Computed values

Zr2InN MAX phase
functional: HSE06
electronic density of states near the Fermi level (within about 0.4 eV): 0.334 states/eV per atom

Rh2Cd5 (Pbam)
functional: rev-vdW-DF2
electronic density of states near the Fermi level (within about 0.4 eV): 0.408 states/eV per atom

CrFe4Rh (F-43m)
functional: HSE12s
electronic density of states near the Fermi level (within about 0.4 eV): 0.608 states/eV per atom
DOS spin polarization near EF: -54.50 %
maximum local spin moment: 3.715 Bohr magnetons

rocksalt hafnium nitride (Fm-3m)
functional: PBEsol
electronic density of states near the Fermi level (within about 0.4 eV): 0.298 states/eV per atom

Ir3InB (R-3m), point defect Hg_In, 1 out of 7
functional: PBEsol
electronic density of states near the Fermi level (within about 0.4 eV): 0.414 states/eV per atom

Sc2AuGa3 (P3m1), neutral point defect Sc_Au, simulation box of 36 atoms
functional: r2SCAN
electronic density of states near the Fermi level (within about 0.4 eV): 0.370 states/eV per atom

Sc5Sb4Se (Immm), neutral point defect Se_Sb (site 1 of 2), simulation box of 30 atoms
functional: HSE06
electronic density of states near the Fermi level (within about 0.4 eV): 0.275 states/eV per atom

La2MnIr3 (R-3m), neutral point defect V_Mn, simulation box of 24 atoms
functional: r2SCAN+rVV10
electronic density of states near the Fermi level (within about 0.4 eV): 0.631 states/eV per atom
DOS spin polarization near EF: -2.37 %
total spin magnetic moment of the cell: 10.16 Bohr magnetons
maximum local spin moment: 3.600 Bohr magnetons

C15 NbCr2 (Fd-3m), Cu substituting for Cr, 1 in 16
functional: LDA
remark: doubtful: the average over energy may be far from the value at the Fermi level itself, and can even change the other way
electronic density of states near the Fermi level (within about 0.4 eV): 1.085 states/eV per atom

HfTi4C5 (I4/m)
functional: TM
electronic density of states near the Fermi level (within about 0.4 eV): 0.155 states/eV per atom

TaNbCN (P3m1), neutral C vacancy (site 3 of 3), 48-atom cell
functional: rev-vdW-DF2
electronic density of states near the Fermi level (within about 0.4 eV): 0.383 states/eV per atom

NbMo3S6Se2 (Pm), Sb substituting for Se (next to 1 Mo and 2 Nb), 1 in 4
functional: mBEEF
electronic density of states near the Fermi level (within about 0.4 eV): 0.232 states/eV per atom

MgLa2InN (P4/mmm)
functional: r2SCAN+D3(BJ)-ATM
electronic density of states near the Fermi level (within about 0.4 eV): 0.353 states/eV per atom

GeSi4C (Imm2), neutral C vacancy, 30-atom cell
functional: r2SCAN
electronic density of states near the Fermi level (within about 0.4 eV): 0.164 states/eV per atom

Y2AgGe2 (P4/mbm), neutral point defect N_i, simulation box of 30 atoms
functional: HSE06
electronic density of states near the Fermi level (within about 0.4 eV): 0.300 states/eV per atom

YRh2Bi2 (Pmmn), neutral point defect V_Bi (10-fold site), simulation box of 30 atoms
functional: r2SCAN
electronic density of states near the Fermi level (within about 0.4 eV): 0.552 states/eV per atom